Calculated properties

r2SCAN+rVV10 on rev-vdW-DF2 geometries predicts that an ordered monolayer of the thiol C6H5F9S (R-SH → RS* + ½ H2, R = 1H,1H,2H,2H-perfluorohexyl) on bare Cu(111) surface (3.64 molecules per nm², 2 per cell) (remark: this kind of calculation missed its lab check; without the metal adatoms that real thiolates bind; such changes were mostly too negative) has a work-function modification Δϕ due to the coating of 0.25 eV.
DFT (r2SCAN) gives a free-standing (100) nanofilm (thickness 1.29 nm) of nickel monoaluminide (NiAl) (Pm-3m, cubic) (9 atomic layers, both faces Al-terminated, with 6.1 O atoms/nm² adsorbed in an ordered layer on the top face, 300 K, current along [010]) (remark: not checked against measurements) a G_ball/W of 13.3 G₀/nm, a ballistic Landauer conductance per cross-sectional area G/A of 0.802 ×10¹⁵ S/m², a (G_bal/A)/(G_bal/A)_bulk of 0.812, a ratio of electrical conductivity to that of the bulk for a common constant relaxation time of 0.631 and a ballistic conductance normalized to the clean-film value in the same crystallographic direction of 0.866.
DFT-PBEsol predicts that Zn/Ta-substituted SrTiO₃ in the perovskite structure (1 Ti-site Zn and 2 Ti-site Ta per 8 f.u.) (lowest arrangement found, stress-free, space group P1, pseudocubic axes a ≤ b ≤ c, single domain at 0 K and fixed strain) (remark: the same calculation in r2SCAN+rVV10 missed its lab check; a very soft mode makes the permittivity uncertain along one axis; the cell is polar, so this may be a frozen ferroelectric's response; omits the quantum motion that keeps real SrTiO3 non-polar) has an orientationally averaged static dielectric constant of 173, an εa(0) of 257, a b-axis static k value of 194 and an εc(0) of 69.0.
DFT (r2SCAN) gives manganese replacing aluminum at the intrinsic stacking fault on the (111) plane in aluminum nitride (AlN) (F-43m, cubic) (charge -1) (remark: not checked against measurements) a dopant segregation energy at the site closest to the fault plane, taken from the side of the polar fault with the lower dopant energy, negative values meaning segregation is favored of 0.459 eV and a dopant segregation energy at the most favorable site near the fault, taken from the side of the polar fault with the lower dopant energy, negative values meaning segregation is favored of -0.017 eV.
harmonic transition-state theory on RPBE//rev-vdW-DF2 predicts that CH₂CHC* + O* → CHCHC* + OH* on Co(0001) has a log₁₀(k1/s⁻¹), forward step, per site with θ = 1 for each adsorbed reactant, T = 200 °C of 1.4, a log₁₀(k1/s⁻¹), forward step, per site with θ = 1 for each adsorbed reactant, T = 300 °C of 3.5, a log₁₀(k1/s⁻¹), forward step, per site with θ = 1 for each adsorbed reactant, T = 400 °C of 5.0 and a log10 of the backward rate constant in site⁻¹ s⁻¹ at 300 °C and unit coverages of 5.5.
r2SCAN+rVV10 predicts that HfCl₄ on C-type (bixbyite) In₂O₃(111) after fluorination to 3.4 bridging F per square nanometre (coverage 0.56 per nm², intact) (remark: a bond of the surface opens) has a closest bonding distance of adsorbate Cl to surface In of 2.62 Å, a closest bonding distance of adsorbate Hf to surface O of 2.17 Å, a closest bonding distance of adsorbate Hf to surface F of 1.99 Å and a largest Hf-Cl bond length change upon adsorption of 0.281 Å.
r2SCAN with semicore states predicts that an O atom (bonded to 3 In and 1 Zn at 1.99 to 2.25 Å) in a-InGaZnO (In:Ga:Zn = 3:1:2) (defect-free, quenched sample 5) (remark: such values missed their lab check; a learned potential made the glass) has a ¹⁷O quadrupolar coupling constant C_Q of 1.93 MHz.
HSE06 on r2SCAN geometries predicts that an O atom (bonded to 1 In, 2 Ga and 1 Zn at 1.92 to 2.15 Å) in melt-quenched amorphous InGaZnO₄ (quench rate 270 K/ps) (defect-free, quenched sample 4) (remark: such values missed their lab check; a learned potential made the glass) has a ¹⁷O quadrupolar coupling constant C_Q of -1.29 MHz.